First-principles data

Ag₇Mg (P6̄m2) by GGA-PBEsol -> formation energy -0.09 eV atom⁻¹
AgSe₂NbO₇ (Cmcm) by PBE+D3(BJ) -> formation energy -1.32 eV atom⁻¹
Pb₃Si (R3m) by PET-MAD-S 1.6 (machine-learned potential) -> formation energy 0.35 eV atom⁻¹
Pt₃Se₂Te₄ (C2/m), C2/m chemical order, 50% hetero-pairs by MACE-MPA-0 (machine-learned potential) (remark: doubtful: it includes the strain energy of another functional's geometry) -> formation energy -0.40 eV atom⁻¹
ordered GaP₀.₆Sb₀.₄ (R3m) by r²SCAN -> formation energy -0.32 eV atom⁻¹
Cr₂AlNbSe₆ (R3) by LDA (remark: doubtful: it includes the strain energy of another functional's geometry) -> formation energy -0.57 eV atom⁻¹
thallium tetrafluoroaluminate (TlAlF₄) (I4/mcm) by GGA-PBE (remark: doubtful: it includes the strain energy of another functional's geometry) -> formation energy -2.93 eV atom⁻¹
GaB3N2P2 (Amm2) by GGA-PBEsol -> formation energy -0.11 eV atom⁻¹